DFT results

Hf(N(CH3)2)4(NH) adsorbed on Hf/N-terminated HfN(100) by r2SCAN+rVV10//rev-vdW-DF2 (remark: the same calculation in rev-vdW-DF2 missed its lab check; the program warned about an electronic state) → formation energy ΔE_f with respect to solid hafnium and gaseous CH4, NH3 and H2 0.48 eV
Mo(PF3) adsorbed on Si-terminated tetragonal MoSi2(112) by r2SCAN+rVV10//rev-vdW-DF2 (remark: the same calculation in rev-vdW-DF2 missed its lab check) → formation energy ΔE_f with respect to solid molybdenum and gaseous HF, PH3 and H2 -2.64 eV